{"compound": "TlAgO2", "space_group": "R-3m", "method": "r²SCAN", "shortest Ag–O bond length [Å]": 2.07, "shortest Tl–O bond length [Å]": 2.28}
{"compound": "tetragonal BaNi2As2", "space_group": "I4/mmm", "method": "r²SCAN", "shortest Ni–As bond length [Å]": 2.34, "shortest Ba–As bond length [Å]": 3.44}
{"compound": "Cl2PtS2", "space_group": "C2/m", "method": "r2SCAN+rVV10", "S–S nearest-neighbor distance [Å]": 2.09, "shortest Pt–Cl bond length [Å]": 2.33}
{"compound": "AgO", "space_group": "P21/c", "method": "r²SCAN", "shortest Ag–O bond length [Å]": 2.03}
{"compound": "MgGeAs2 (magnesium germanium diarsenide)", "space_group": "I-42d", "method": "r²SCAN", "shortest Ge–As bond length [Å]": 2.44, "shortest Mg–As bond length [Å]": 2.62}
{"compound": "Cd2SnGeP4", "space_group": "I-4", "method": "r²SCAN", "shortest Ge–P bond length [Å]": 2.34, "shortest Sn–P bond length [Å]": 2.52, "shortest Cd–P bond length [Å]": 2.56}
{"compound": "cubic K2TeCl6", "space_group": "Fm-3m", "method": "r2SCAN+rVV10", "shortest Te–Cl bond length [Å]": 2.54, "shortest K–Cl bond length [Å]": 3.55}
{"compound": "wurtzite-derived Mg2N3P", "method": "r²SCAN", "shortest P–N bond length [Å]": 1.62, "shortest Mg–N bond length [Å]": 2.07}
{"compound": "SiO2", "space_group": "Ibam", "method": "r²SCAN", "shortest Si–O bond length [Å]": 1.61}
{"compound": "CaBe2Ge2-type Co2P2U", "method": "r²SCAN", "shortest Co–P bond length [Å]": 2.21, "shortest U–Co bond length [Å]": 2.96}
{"compound": "BaSSe", "space_group": "Cmcm", "method": "r2SCAN+rVV10", "shortest Se–S bond length [Å]": 2.28, "shortest Ba–S bond length [Å]": 3.21}
{"compound": "Nb2PdS4Se2", "space_group": "C2/m", "method": "r2SCAN+rVV10", "shortest Pd–S bond length [Å]": 2.33, "shortest Pd–Se bond length [Å]": 2.46, "shortest Nb–S bond length [Å]": 2.48}